First-principles data

MACE-MPA-0 (machine-learned potential) predicts that substitutional Ta on the Sn site (Ta_Sn) in a sheet of SnTeS4 (1 in 12) has a substitutional energy of -1.97 eV. GGA-PBEsol predicts that Pd2Au5Ag2 (C2/m, no. 12) has an electronic DOS in a window of about ±0.4 eV centered on the Fermi energy of 0.326 states/eV per atom. MACE-MPA-0 (machine-learned potential) gives a neutral Tl antisite on the Ac site (Tl_Ac) in AcYTl2Se4 (P2/m, no. 10) (32-atom cell, from the pure elements) a formation energy E_f of 4.77 eV. r²SCAN predicts that substitutional Mn on the vanadium site (Mn_V) in V2MoB6 (P6/mmm, no. 191) (1 in 6) has an electronic DOS in a window of about ±0.4 eV centered on the Fermi energy of 0.378 states/eV per atom, a spin polarisation of the electronic states near the Fermi level of 4.29 %, a M_tot per cell of 3.762 μB and a max. atomic spin moment ms of 3.305 μB. optB88-vdW predicts that Cd substituting for Hg in HgGeSe (P3m1) (1 in 9) (remark: doubtful: it includes the strain energy of another functional's geometry) has a substitutional energy of 0.18 eV. HSE predicts that a (11-20)-oriented Hg2Zn2SeTe3 surface (P3m1, no. 156) (4.4 Å film) has a calculated bandgap energy of 2.71 eV. HSE predicts that the (110) surface of HfTiNbSi6 (Imm2) (6.9 Å film) has an electronic DOS in a window of about ±0.2 eV centered on the Fermi energy of 0.369 states/eV per atom. PET-OMat-S (machine-learned potential) gives La substituting for Y in YScO3 (Pnma) (1 in 8) a substitutional energy of 0.25 eV.